Computed values

[ωB97M-V//ωB97X-D3(BJ)] gas-phase insertion reaction of SiHCl with Ga(CH₃)₃ giving Ga(SiHClCH₃)(CH₃)₂: molar reaction enthalpy ΔrH at T = 298 K = -205.3 kJ/mol, molar Gibbs energy change on reaction at 100 °C and a pressure of 1 bar = -147.3 kJ/mol, molar Gibbs energy change on reaction at 200 °C and a pressure of 1 bar = -131.1 kJ/mol, molar Gibbs energy change on reaction at 300 °C and a pressure of 1 bar = -115.0 kJ/mol, molar Gibbs energy change on reaction at 400 °C and a pressure of 1 bar = -99.0 kJ/mol
[PBE0-D3(BJ)//ωB97X-D3(BJ)] gas-phase formation of Nb(CH₃O)(CH₃)₃Cl and HCl from Nb(CH₃)₃Cl₂ and CH₃OH by protonolysis (remark: the same calculation in ωB97M-V missed its lab check on transition metals' reaction enthalpies): molar reaction enthalpy ΔrH at T = 298 K = -9.2 kJ/mol
[CCSD(T)//ωB97X-D3(BJ)] gas-phase oxidative-addition pathway from Co(CO)₃ + HBr to CoHBr(CO)₃ (remark: the same calculation in ωB97M-V missed its lab check on transition metals' reaction enthalpies; a large T1 diagnostic; the path may end in a higher isomer of the product): molar reaction enthalpy ΔrH at T = 298 K = -102.3 kJ/mol
[r²SCAN-D4//ωB97X-D3(BJ)] gas-phase ligand exchange CrO2Cl2 + Al(N(CH3)2)3 → CrO2(N(CH3)2)Cl + Al(N(CH3)2)2Cl (remark: not checked against measurements): molar reaction enthalpy ΔrH at T = 298 K = -109.5 kJ/mol
[r²SCAN-D4//ωB97X-D3(BJ)] the gas-phase protolysis Mo(OH)3Cl2 + H2O → Mo(OH)4Cl + HCl (remark: the same calculation in ωB97M-V missed its lab check on transition metals' reaction enthalpies): molar reaction enthalpy ΔrH at T = 298 K = 13.1 kJ/mol
[CCSD(T)//ωB97X-D3(BJ)] gas-phase formation of Ta(CH₃O)₂Br₃ and HBr from Ta(CH₃O)Br₄ and CH₃OH by protonolysis (remark: the same calculation in ωB97M-V missed its lab check on transition metals' reaction enthalpies): molar reaction enthalpy ΔrH at T = 298 K = -34.5 kJ/mol
[PW6B95-D3(BJ)//ωB97X-D3(BJ)] gas-phase oxidative addition CuCp + SiH4 → CuH(SiH3)Cp (remark: the same calculation in ωB97M-V missed its lab check on transition metals' reaction enthalpies; a species has a lower, rearranged form; a species is a high-lying triplet, not what would really form): molar reaction enthalpy ΔrH at T = 298 K = 166.7 kJ/mol
[r²SCAN-D4//ωB97X-D3(BJ)] vapor-phase exchange reaction of Sn(CH₃)₄ with SiH₃N(CH₃)₂ yielding Sn(N(CH₃)₂)(CH₃)₃ and SiH₃CH₃ (remark: not checked against measurements): molar reaction enthalpy ΔrH at T = 298 K = 27.4 kJ/mol
[ωB97M-V//ωB97X-D3(BJ)] gas-phase oxidative addition Mo(CH2CHCH2)Cp(CO) + CH4 → MoH(CH2CHCH2)(CH3)Cp(CO) (remark: this method missed its lab check on transition metals' reaction enthalpies; the path may end in a higher isomer of the product): molar reaction enthalpy ΔrH at T = 298 K = 0.5 kJ/mol, molar Gibbs energy change on reaction at 100 °C and a pressure of 1 bar = 59.2 kJ/mol, molar Gibbs energy change on reaction at 200 °C and a pressure of 1 bar = 74.8 kJ/mol, molar Gibbs energy change on reaction at 300 °C and a pressure of 1 bar = 90.2 kJ/mol, molar Gibbs energy change on reaction at 400 °C and a pressure of 1 bar = 105.4 kJ/mol
[ωB97M-V//ωB97X-D3(BJ)] vapor-phase conversion of SiH(OCH₃)₃ and SiH₄ into SiH₂(OCH₃)₂ and SiH₃OCH₃ by exchange of ligands (remark: not checked against measurements): molar reaction enthalpy ΔrH at T = 298 K = 36.4 kJ/mol, molar Gibbs energy change on reaction at 100 °C and a pressure of 1 bar = 27.6 kJ/mol, molar Gibbs energy change on reaction at 200 °C and a pressure of 1 bar = 24.7 kJ/mol, molar Gibbs energy change on reaction at 300 °C and a pressure of 1 bar = 21.8 kJ/mol, molar Gibbs energy change on reaction at 400 °C and a pressure of 1 bar = 18.7 kJ/mol
[r²SCAN-D4//ωB97X-D3(BJ)] gas-phase oxidative-addition pathway from RhCl(PF₃) + SiHCl₃ to RhH(SiCl₃)Cl(PF₃) (remark: the same calculation in ωB97M-V missed its lab check on transition metals' reaction enthalpies): molar reaction enthalpy ΔrH at T = 298 K = -219.8 kJ/mol
[PW6B95-D3(BJ)//ωB97X-D3(BJ)] the gas-phase ligand exchange Ru(CH3)Cp(CO)2 + AlCl3 → RuCpCl(CO)2 + Al(CH3)Cl2 (remark: not checked against measurements): molar reaction enthalpy ΔrH at T = 298 K = 36.6 kJ/mol
[PBE0-D3(BJ)//ωB97X-D3(BJ) (ωB97X-V for some structures)] gas-phase reaction Ru(C6H6) + Si(OH)4 → RuH(OSi(OH)3)(C6H6), second reactant: a molecular model of a silanol, in a model with no Si-H; surface modeled: silica (remark: not checked against measurements; the new group bends back onto the metal, which a surface may not allow): molar reaction enthalpy ΔrH at T = 298 K = -174.2 kJ/mol